| Crystal | Space group | Case | Functional | Bulk modulus [GPa] | measured |
|---|---|---|---|---|---|
| LiTl2GaF6 | Fm-3m, No. 225 | - | r2SCAN meta-GGA | 53 | - |
| Na2Sb2(C2O4)F6 | C2/c | - | r2SCAN meta-GGA | 28 | - |
| Ta4Ni2C | Fd-3m | - | r2SCAN meta-GGA | 244 | - |
| Al2CS | P-3m1, No. 164 | - | r2SCAN meta-GGA | 44 | - |
| ordered Hf0.5Zr0.5Co2B2 | P4/mmm, No. 123 | - | r2SCAN meta-GGA | 252 | - |
| InO(OH) | Pmn2_1, No. 31 | - | r²SCAN+rVV10 | 139 | - |
| H-phase Ti2CS | - | - | r2SCAN meta-GGA | 189 | bulk modulus = 140 GPa (hexagonal MAX phase, polycrystal, 298 K, sound velocities) |
| UMg3Ni8 | R3m, No. 160 | spin-paired calculation | r2SCAN meta-GGA | 151 | - |
| CeRuGe5 | I4/mcm | - | r2SCAN meta-GGA | 95 | - |
| BaSF | C2/m, No. 12 | - | r2SCAN meta-GGA | 48 | - |
| Ca3As2P | P-62m, No. 189 | - | r2SCAN meta-GGA | 53 | - |
| Ba3Si6O9N4 | P3, No. 143 | - | r2SCAN meta-GGA | 93 | - |
| TaS | R-3m, No. 166 | - | r²SCAN+rVV10 | 64 | - |
| HgPdSeO6 | P-31c, No. 163 | - | r²SCAN+rVV10 | 141 | - |
| CaH4As2O8 | P-1 | - | r2SCAN meta-GGA | 45 | - |
| TbYAl | Pnma | no spin | r2SCAN meta-GGA | 56 | - |